DFT results

[r2SCAN+rVV10] trigonal PtTi2Te6 in #162: out-of-plane distance between a layer's outermost nuclei = 3.35 Å, relaxation strain of the exfoliated layer = -0.4 %, interlayer d-spacing of the bulk = 6.78 Å, closest interlayer contact distance = 4.07 Å
[HSE] InGeTe3 in R-3, (0001) surface, ending in 3 Te over Ge, from the bulk band edges: ionisation energy = 5.64 eV
[r²SCAN] Sm3Os in Pnma, (010) surface, ending in Sm over SmOs: perpendicular relaxation of the outermost samarium atoms away from the slab's central plane = -0.11 Å
[HSE] K2NiF4-type Ca2GeO4 in I4/mmm, Al on Ge's site (remark: further charges may be stable): (0/-1) charge transition level above the VBM = 0.64 eV, (0/-1) charge transition level below the CBM = 4.44 eV
[r²SCAN] triclinic AlVO4 in #2, neutral Va_O center, Wyckoff 2i, x = 0.16, y = 0.6, z = 0.93, oxygen-rich growth: formation energy = 4.19 eV
[r²SCAN] Y2Au2Pb in P42/mnm, neutral Pb vacancy, Pb-rich (remark: ends as Au on Pb's site beside a vacancy of Au): formation energy = 1.76 eV
[r²SCAN] Ge0.633Sn0.367 in Fd-3m, random alloy: cell volume per atom = 27.1 Å³/atom
[HSE] wurtzite AlN in P63mc, W on Al's site (remark: further charges may be stable): full width at half maximum of the emission band at 300 K for electron capture at charge +2 = 0.68 eV
[HSE] monoclinic InGaZnO4 in #10, Ga_Zn–Si_Ga center, ordered arrangement of the alloy atoms (remark: shallow levels aren't counted): only thermodynamically stable charge state = 2 e
[r²SCAN] cuprite Cu2O, nitrogen diffusing interstitially, singly negative (remark: At the lowest form the closed shell isn't the lowest electronic state; In HSE06 the form with 2 unpaired electrons is 0.26 eV lower, and its own barrier is 1.32 eV; this method missed its lab check): barrier to long-range migration in 3D = 1.20 eV
[r²SCAN] 6H-perovskite Ba3NiIr2O9(10-11) surface, outermost layer BaO, subsurface BaO: work function φ = 3.08 eV
[DD-RSH-CAM] Ba2LaNbO6 in C2/m, La on Ba's site (remark: further charges may be stable): (+1/0) charge transition level above the VBM = 4.95 eV, (+1/0) charge transition level below the CBM = 0.79 eV
[r2SCAN+rVV10] orthorhombic CsCuS4(001) surface in #19, outermost layer Cs, subsurface S, from the bulk band edges: ionisation energy = 3.89 eV
[r²SCAN] Ca2InN in Cmcm, neutral N vacancy, N-rich: defect formation energy without geometry optimisation = 2.56 eV
[HSE] cubic BN, Si_B–Vac_B center: binding energy Eb for Si_B⁺¹ + Vac_B⁰ ⇌ (Si_B–Vac_B)⁺¹ (energy released on pairing) = 0.30 eV, binding energy Eb for Si_B⁺¹ + Vac_B⁻¹ ⇌ (Si_B–Vac_B)⁰ (energy released on pairing) = 1.40 eV, binding energy Eb for Si_B⁺¹ + Vac_B⁻² ⇌ (Si_B–Vac_B)⁻¹ (energy released on pairing) = 2.14 eV
[r²SCAN] cubic CeCr2Al20(110) surface in #227, outermost layer 2 Al, subsurface 5 Al: work function φ = 4.36 eV